Compound; Symmetry; Case; Functional; Remark; Result; experiment
Sc₂MoC₂ (scandium molybdenum carbide); No. 15; -; r2SCAN; -; "electron-phonon coupling constant λ 0.393; electrons' mean free path at 300 K 4.800 nm"; -
MoSeTe; No. 6; -; HSE06+D3(BJ); -; volume 21.2 Å³/atom; -
Zr₂Ti₂CN; No. 65; -; r2SCAN; -; "lattice constant a 7.726 Å; lattice constant b 7.010 Å; lattice constant c 3.232 Å; density 5.772 g/cm³; mean distance to the nearest neighbour 2.164 Å; mean distance from Zr to its 3 nearest neighbours 2.269 Å"; -
Cs₂SnBr₂Cl₂I₂; No. 69; -; LDA; -; mean electron mass 0.26 m_e; -
KHgBiBr3Cl3; P1; -; SOGGA; doubtful; hole mass (harmonic mean over directions) 2.891 m_e; -
In₄Al₂PAs₅; No. 156; -; r2SCAN; without LO-TO splitting; top optical phonon 382 cm-1; -
intermetallic Y₂Au₂In; No. 65; -; PBEsol; -; lowest optical phonon at the zone centre (negative if imaginary) 64.12 cm⁻¹; -
ZnCd₂Al₃Bi₃Te₃; No. 8; -; r2SCAN+D3(BJ)-ATM; -; theoretical smallest direct gap 0.577 eV; -
Sc₃ZnO (scandium zinc oxide); No. 221; -; LDA; -; volume 15.5 Å³/atom; -
W3MoS5Se3; P3m1; +1.6% uniaxial strain along [11-20], other dimensions held; GFN1-xTB (tight binding); doubtful: it relaxed to a cell whose proportions differ from the given one's by over 8%; "energy relative to the unstrained cell 2.499 meV/atom; uniaxial stress, positive in tension 2.736 GPa"; -
intermetallic Pt₅Pd₃; No. 166; -; EAM (force field); -; volume 14.8 Å³/atom; -
Li₂HgSiS₃Te; No. 8; -; rev-vdW-DF2; -; theoretical band gap 0.92 eV; -
YAgSeS; No. 156; +1% biaxial strain in the (0001) plane; MS-B86bl; -; volume 25.4 Å³/atom; -
BaGeAs₂O₈; No. 12; -0.5% biaxial strain in the (001) plane; r2SCAN; -; theoretical band gap 3.90 eV; -
TiN; P63/mmc; -; PBEsol; -; "density of states within about 0.2 eV of the Fermi level 0.484 states/eV per atom; mean Fermi velocity 4.887 10⁵ m/s; shear modulus (Hill average) 101.8 GPa; Young's modulus (Hill average) 267.8 GPa; energy relative to the rocksalt structure 143.0 meV/atom; Poisson's ratio (Hill average) 0.315"; "TiN (Fm-3m): Young's modulus = 350 GPa, Poisson's ratio = 0.25; TiN (cubic, Fm-3m): shear modulus = 192 GPa"
InSeH; P-1; -; rVV10; -; density of states within about 0.2 eV of the Fermi level 0.236 states/eV per atom; -